| Compound | Space group | System | Theory | Remark | Result |
|---|---|---|---|---|---|
| orthorhombic K1 Na2 P1 | Pmmn, #59 | - | DFT (r2SCAN) | doubtful | hole effective mass (harmonic mean over directions) 0.471 m_0 |
| tetragonal Ge1 Si1 W1 | I4mm, #107 | neutral point defect Oᵢ, supercell size: 36 atoms | DFT (r2SCAN) | - | mean density of states in a window of roughly ±0.4 eV centred on EF 0.184 states/eV per atom |
| Ba2LuTaO6 | Fm-3m | Y substituting for Ba, 1 in 8 | optB88-vdW | doubtful: it includes the strain energy of another functional's geometry | substitution energy E_sub 1.98 eV |
| monoclinic Cu2 In2 S1 Se3 | C2, #5 | - | PBE0-1/3 | - | mixing enthalpy with respect to I4̄2d CuInSe₂ and I4̄2d CuInS₂ 2.810 meV per atom |
| hexagonal Cl1 Sb1 Se1 | P6₃mc, #186 | two-dimensional (2D) nanosheet, thickness of 2 layers | evGW0@r2SCAN | - | calculated bandgap 1.70 eV |
| tetragonal F1 Pr1 S1 | P4/nmm, #129 | (100) surface plane, 5.8-Å-thick slab | DFT (PBEsol) | - | magnetic moment 0.67 Bohr magnetons per atom |
| monoclinic Ag1 Se3 Sr1 Y1 | P2₁/m, #11 | (001) surface plane, 8.9-Å-thick slab | TASK | - | ionization potential 5.17 eV |
| orthorhombic Mo2 Te8 V1 W1 | Pmm2, #25 | neutral point defect Vac_Te (site 3 of 4), supercell size: 24 atoms | DFT (r2SCAN) | doubtful: the cell, or its vacuum, may be too small for this result | mean density of states in a window of roughly ±0.4 eV centred on EF 0.290 states/eV per atom; near-EF spin polarization 6.81 %; net spin magnetisation per cell 1.479 μB; largest on-site spin moment 1.787 μB |
| Cr1 Pt5 | - | (010) thin film, thickness ≈ 12 Å, Ni substituted for the outermost Pt | DFT (PBEsol) | - | mean distance to the closest neighbouring atom 2.541 Å; distance between the outermost atomic planes 8.955 Å; minimum distance d_min from a substitution site to any atom in the rest of the slab 2.453 Å |
| monoclinic As1 Nb3 P3 Ta1 | Cm, #8 | point defect N_P (site 5 of 6), 1 of 12 replaced | r2SCAN+SOC | doubtful: it includes the strain energy of another functional's geometry | substitution energy E_sub 1.49 eV |
| NdCo2As2 | I4/mmm | - | PBEsol+DMFT | - | largest local d moment surviving at long times in the paramagnet 0.453 μB; maximum short-time (τ = 0) d-shell moment 1.423 μB; ratio of the quasiparticle effective mass to the band mass 1.828 |
| Ag2CdSiS2Se2 | P1 | - | DFT (PBEsol) | - | electron effective mass 0.12 m_0 |